Computed values

crystal & case & method & remark & binding energy (positive if bound) relative to interstitial H 5.0 Å into the amorphous InGaZnO4, Fermi level at the CBM of amorphous InGaZnO4 [eV] \\
\hline
Ga vacancy with added H near the interface of amorphous SiO2 on amorphous InGaZnO4 (model 2) & 2.4 angstroms inside the InGaZnO4 (amorphous) from interface 1 & r²SCAN & one site in one model; the defect moves or rebonds away from this site; includes a wider rearrangement of the stack; not checked against measurements & 1.07 \\